Compound; Case; Method; Remark; Proportion of Re 5d character in the vertically ionised molecular orbital [%]; Proportion of Re 6s character in the vertically ionised molecular orbital [%]; r_rms (ionized orbital, vertical ionization) [Å]
gaseous Re(O)H; name: hydridooxorhenium; ωB97M-V//ωB97X-D3(BJ); a ground state's spin is unsure; 60; 36; 1.4